Simulation summary

- LaFeSi [P4/nmm], (001) face, slab: large: the study of adsorption in BEEF-vdW (on RPBE's structures) standard deviation of the hydrogen adsorption energy over the BEEF-vdW ensemble 0.07 eV, standard deviation of the sulfur adsorption energy over the BEEF-vdW ensemble 0.19 eV, BEEF-vdW ensemble uncertainty in the adsorption energy difference between H and S 0.17 eV
- YZr4N4 [I4/m], (310) face: the study of adsorption in BEEF-vdW (on RPBE's structures) standard deviation of the hydrogen adsorption energy over the BEEF-vdW ensemble 0.14 eV
- Th2Au2In [P4/mbm], (201) surface: the study of adsorption in BEEF-vdW (on RPBE's structures) standard deviation of the hydrogen adsorption energy over the BEEF-vdW ensemble 0.11 eV, Bayesian error estimate for the CO adsorption energy (BEEF-vdW) 0.28 eV, BEEF-vdW error estimate for the adsorption energy of H relative to that of CO 0.21 eV
- HfTi3N [Pmn21], (010) face: the study of adsorption in BEEF-vdW (on RPBE's structures) standard deviation of the hydrogen adsorption energy over the BEEF-vdW ensemble 0.09 eV